Simulation summary

clean TiN (100) facet, reaction Ru(EtCp)2 → C14H17Ru* + H* (by C-H scission, with the H going to the surface's N; Ru(EtCp)2 = bis(ethylcyclopentadienyl)ruthenium), 1.16 nm² of surface per supercell
functional: r2SCAN+rVV10
remark: crowded by its periodic images
partial charge of the reacting Ti atom at the transition state from Bader analysis: 1.88 e
partial charge of the reacting N atom at the transition state from Bader analysis: -1.74 e
partial charge of the reacting C atom at the transition state from Bader analysis: -0.45 e
partial charge of the reacting H atom at the transition state from Bader analysis: 0.36 e